Calculated properties

| formula | case | functional | remark | result |
|---|---|---|---|---|
| N on O's site with added H near the interface of amorphous HfO2 on amorphous InGaZn4O7 | 6.7 Å into the amorphous InGaZn4O7 from interface 1 | DFT-r2SCAN | one site in one model; a metastable level in HSE06; the glass itself may hold the carrier; the passivant doesn't stay bonded at the defect; includes a wider rearrangement of the stack; an unsure charge correction; its depth differs with its charge; the same calculation in HSE06 missed its lab check | +6/+5 CTL referenced to the VBM of amorphous InGaZn4O7 1.24 eV |
| carbon interstitial close to the amorphous Al2O3/amorphous InGaZn4O7 interface | 5.7 Å into the amorphous InGaZn4O7 from interface 2, bonded to 3 O at charge +4, bonded to 1 In + 2 O at charge +2 | DFT-HSE06 | one site in one model; a metastable level; the glass itself may hold the carrier; includes a wider rearrangement of the stack; not converged with the cell's size; its depth differs with its charge; this method missed its lab check | +3/+2 CTL referenced to the VBM of amorphous InGaZn4O7 0.83 eV; (+3/+2) charge transition level below the CBM of amorphous InGaZn4O7 1.64 eV; +3/+2 CTL referenced to the VBM of amorphous Al2O3 1.10 eV; (+3/+2) charge transition level below the CBM of amorphous Al2O3 4.34 eV |